Calculated properties

r²SCAN+rVV10 predicts that Pnma Ir2Si(010) on P63/mmc V2GaC(0001), fit 2 has a separation work of 5.76 J/m^2, a minimum interfacial distance of 2.39 Å and a work function of Ir2Si minus that of V2GaC of 0.343 eV.
r²SCAN+rVV10 predicts that I4/m CsAgO(110) on Fm-3m CaSe(100) has a separation work of 0.374 J/m^2, a minimum interfacial distance of 2.32 Å and a dipole-induced potential shift at the interface of -1.91 eV.
r²SCAN+rVV10 predicts that the interface between Bi(0001) and BaO(001) (remark: this method failed a lab check: a work of adhesion's change between two substrates) has an ideal work of separation (W_sep) of 0.410 J/m^2, a work of adhesion W_ad (at most 2γ_metal) of 0.414 J/m^2 and a contact angle (CA) of 70.8 °.
r²SCAN+rVV10 gives Cu(100) [Fm-3m] deposited on Sr2Ge(100) [Pnma], lattice match 3 (remark: this method failed a lab check: work of separation) a separation work of 1.24 J/m^2.